First-principles data

Compound; Symmetry; Theory; Volume [Å³/atom]
PbScO(BO3); Pnma; r²SCAN+U+rVV10; 13.3
Ti₂Nb₃C; C2/m, No. 12; r2SCAN; 15.7
Na₂MgMn₂P₂F₂; I4/mmm, No. 139; HSEsol; 15.0
TaNF2; P21/m; r²SCAN+rVV10; 11.9